First-principles data

compound  symmetry  case  experimental value  method  remark  result
Mo<sub>2</sub>SbSn<sub>3</sub>  No. 42  -  -  PET-OMat-S (machine-learned potential)  without LO-TO splitting  highest phonon wavenumber at q = 0 (without LO–TO splitting) 226 cm-1
AgNbNi<sub>4</sub>  No. 216  -  -  DFT (r2SCAN)  -  lowest Γ-point phonon frequency excluding acoustic modes (imaginary reported as negative) 108.8 cm-1
As<sub>2</sub>K<sub>3</sub>RbZn  No. 160  -  -  DFT (r2SCAN)  -  mean atomic volume 37.5 A^3/atom
AgAlMoNb  No. 99  -  -  hybrid DFT (HSE06)  -  N(E) within ~0.2 eV of E<sub>F</sub> 0.570 states/eV per atom; Fermi velocity averaged over the Fermi surface 4.236 10⁵ m/s
MgCd3Te4  Pmm2  -  -  PET-OMat-S (machine-learned potential)  -  lowest Γ-point phonon frequency excluding acoustic modes (imaginary reported as negative) 32.05 cm-1
CdSe<sub>4</sub>SiTl<sub>2</sub>  No. 121  -  -  DFT-PBEsol  -  enthalpy of formation -0.47 eV per atom
Al5In3  Amm2  -  -  vdW-DF-C09  -  N(E) within ~0.4 eV of E<sub>F</sub> 0.441 states/eV per atom
LiSTeY  No. 156  -  -  LDA+SOC  -  lowest Γ-point phonon frequency excluding acoustic modes (imaginary reported as negative) 100.4 cm-1
AlNSr  No. 129  -  -  DFT-PBEsol  -  mean atomic volume 18.2 A^3/atom
Ba<sub>2</sub>O<sub>4</sub>V  No. 139  -  -  HSE03  -  magnetization M 0.14 μ_B/atom
Br<sub>2</sub>ClHK<sub>4</sub>  No. 10  +2.25% (001) biaxial strain, out-of-plane dimension fixed  -  DFT (r2SCAN)  without LO-TO splitting  highest phonon wavenumber at q = 0 (without LO–TO splitting) 457 cm-1
CsNaO<sub>4</sub>Se  No. 82  -  -  MS-B86bl  -  enthalpy of formation -1.33 eV per atom
Ba<sub>2</sub>O<sub>7</sub>Sb<sub>2</sub>  No. 12  -  -  DFT (LDA)  -  enthalpy of formation -2.08 eV per atom
PdNi2AgCu2  Cmmm  -  -  MACE-MPA-0 (machine-learned potential)  -  enthalpy of formation 0.32 eV per atom
Al<sub>6</sub>As<sub>3</sub>GaSb<sub>4</sub>  No. 160  -  -  DFT (r2SCAN)  -  ρ<sub>calc</sub> 4.226 g/cm^3; average nearest-neighbor distance ⟨d<sub>NN</sub>⟩ 2.542 angstrom; lattice constant a 4.214 angstrom; unit-cell parameter c 72.32 angstrom; average distance from the Sb site to its 4 nearest neighbors 2.627 angstrom
CInZr<sub>2</sub>  No. 166  -  CInZr2 (MAX 211): bulk modulus 127 GPa (anvil cell compression)  MACE-MPA-0 (machine-learned potential)  -  B<sub>0</sub> 111 GPa
Ga<sub>4</sub>HgP<sub>4</sub>Te  No. 160  -2.4% isotropic strain within the (0001) plane  -  DFT (r2SCAN)  -  strain component in the direction normal to (0001) 1.270 %
CoIn<sub>2</sub>Zr<sub>6</sub>  No. 189  -  -  SevenNet-l3i5 (machine-learned potential)  -  lowest Γ-point phonon frequency excluding acoustic modes (imaginary reported as negative) 54.05 cm-1
ThCr2Si2-type Co<sub>2</sub>LaP<sub>2</sub>  No. 139  -  band gap 0 eV (a metal, no gap)  hybrid DFT (HSE06)  -  calculated bandgap energy 0.00 eV
Ba5Te3SSe  Cm  +3.6% shear strain between [001] and [010]  -  hybrid DFT (HSE06)  -  average nearest-neighbor distance ⟨d<sub>NN</sub>⟩ 3.312 angstrom; shortest center-to-vertex distance in the Ba coordination polyhedron 3.211 angstrom; largest Ba–ligand distance in the first coordination shell 3.564 angstrom
Mg2Zn4TeSSe4  C2/m  in the Mg2Cd4TeSSe4 lattice  -  hybrid DFT (HSE06)  -  calculated lowest direct bandgap 0.275 eV
Bi<sub>2</sub>In<sub>5</sub>PSb<sub>2</sub>  No. 160  in the unit cell of Ga<sub>5</sub>PBi<sub>2</sub>Sb<sub>2</sub>  -  hybrid DFT (HSE06)  -  calculated bandgap energy 0.00 eV
Ga<sub>2</sub>PdV  No. 123  -  -  hybrid DFT (HSE06)  without LO-TO splitting  highest phonon wavenumber at q = 0 (without LO–TO splitting) 272 cm-1
Mn<sub>2</sub>N  No. 194  +3.6% (0001) biaxial strain, out-of-plane dimension fixed  -  DFT (r2SCAN)  -  N(E) within ~0.2 eV of E<sub>F</sub> 0.856 states/eV per atom; ΔE vs. the undeformed cell 48.94 meV atom⁻¹; direction-averaged in-plane stress σ<sub>ip</sub> (positive for tension) 23.35 GPa
LiGaSe2  I-42d  -  -  SOGGA  -  electron band mass 0.23 m0
Ga<sub>2</sub>STe<sub>4</sub>  No. 12  -  -  rVV10  -  mean atomic volume 30.6 A^3/atom
HfS<sub>4</sub>Sn  No. 156  +1.5% isotropic strain within the (0001) plane  -  r2SCAN+D3(BJ)  -  mean atomic volume 23.2 A^3/atom
omega-phase Ti  -  -  -  DFT (r2SCAN)  without LO-TO splitting  highest phonon wavenumber at q = 0 (without LO–TO splitting) 235 cm-1
Se<sub>4</sub>Sn<sub>3</sub>Te<sub>2</sub>  No. 164  -1.6% [11-20] uniaxial strain  -  r2SCAN+D3(BJ)  without LO-TO splitting  highest phonon wavenumber at q = 0 (without LO–TO splitting) 246 cm-1
CV<sub>4</sub>  No. 141  -  -  PET-OMAD-S (machine-learned potential)  without LO-TO splitting  highest phonon wavenumber at q = 0 (without LO–TO splitting) 712 cm-1
As<sub>7</sub>BGa<sub>5</sub>In  No. 160  -  -  rev-vdW-DF2  doubtful: it includes the strain energy of another functional's geometry  enthalpy of formation -0.13 eV per atom
In<sub>2</sub>O<sub>6</sub>TiZn  No. 146  -4.5% [0001] uniaxial strain  -  SCAN+rVV10  -  mean atomic volume 11.1 A^3/atom